Simulation summary

With DD-RSH-CAM, we obtain for the Sc_Al defect in YAl3N4 in Cm (chemically ordered alloy, 2a site, 4 N neighbors, mean bond length 1.95 Å) (remark: this charge state isn't settled) a distance from the Sc atom to its nearest neighbour, N (charge +2) of 2.05 Å, a displacement of the Sc atom from the lattice site (charge +2) of 0.62 Å, a distance from the Sc atom to its nearest neighbour, N (charge +1) of 2.02 Å, a displacement of the Sc atom from the lattice site (charge +1) of 0.16 Å, a distance from the Sc atom to its nearest neighbour, N (charge 0) of 2.03 Å and a displacement of the Sc atom from the lattice site (charge 0) of 0.13 Å.